Simulation summary

Compound  Method  Remark  Result
amorphous Si62B17Y11Al10 oxynitride with 20% N  r²SCAN  a learned potential made the glass  static relative permittivity εr 6.31
Zr18.8Ti12.2Ta2O67 glass  r²SCAN with HSE06's shift  a learned potential made the glass  calculated optical band gap (Tauc) 4.23 eV; refractive index at 633 nm 2.266
amorphous La50Al37Ga13 oxide  r²SCAN with HSE06's shift  a learned potential made the glass  calculated optical band gap (Tauc) 5.49 eV; refractive index at 633 nm 1.896
Sn13In11.8Zn10.3Ga4.3O60.6 glass  r²SCAN with HSE06's shift  a learned potential made the glass  refractive index at 633 nm 2.074
tungsten-nickel-boron glass (55 at.% W, 30 at.% Ni and 15 at.% B)  r²SCAN  a learned potential made the glass  dens. 15.39 g cm⁻³; CN_avg 12.0; average bond distance 2.633 Å; formation energy E_f 0.144 eV per atom
amorphous Al45Mg36Si19 oxide  HSE06  a learned potential made the glass  calculated band gap including tail states 4.99 eV
germanium-arsenic-selenium-sulfur glass (20 at.% Ge, 21 at.% As, 39 at.% Se and 20 at.% S)  r²SCAN with HSE06's shift  a learned potential made the glass  refractive index at 1550 nm 2.535
amorphous Ti40Nb11Bi8Te41 oxide  r²SCAN with HSE06's shift  a learned potential made the glass  calculated optical band gap (Tauc) 3.73 eV; refractive index at 633 nm 2.260
La21.2Al12.3Hf8.9O36.9N20.7 glass  r²SCAN+rVV10  a learned potential made the glass  dens. 6.291 g cm⁻³; Young's modulus of elasticity 100 GPa; mean cation coordination number 5.47; average bond distance 2.275 Å; formation energy E_f -2.81 eV per atom
Si15.3Hf13.4Zr9.5O32.8N29.1 glass  r²SCAN with HSE06's shift  a learned potential made the glass  calculated optical band gap (Tauc) 3.50 eV; refractive index at 633 nm 2.220
amorphous As22Ge15Se39Te24  r²SCAN with HSE06's shift  a learned potential made the glass; this method failed a lab check: Tauc gap, between like materials  calculated optical band gap (Tauc) 1.07 eV
amorphous Hf47Al40La13 oxynitride with 27% N  r²SCAN with HSE06's shift  a learned potential made the glass  calculated optical band gap (Tauc) 3.99 eV; refractive index at 633 nm 2.100
amorphous Ta66Ge17Ti17 oxide  r²SCAN with HSE06's shift  a learned potential made the glass  calculated optical band gap (Tauc) 4.55 eV; refractive index at 633 nm 2.071
Si31.4Y3.9O57N7.8 glass  HSE06  a learned potential made the glass  calculated band gap including tail states 5.01 eV
arsenic-tellurium-sulfur glass (5 at.% As, 16 at.% Te and 79 at.% S)  r²SCAN+rVV10  a learned potential made the glass  dens. 2.897 g cm⁻³; Young's modulus of elasticity 12.4 GPa; CN_avg 2.09; average bond distance 2.232 Å; formation energy E_f 0.102 eV per atom
amorphous Si78B22 oxynitride with 43% N  r²SCAN with HSE06's shift  a learned potential made the glass  calculated optical band gap (Tauc) 5.07 eV; refractive index at 633 nm 1.692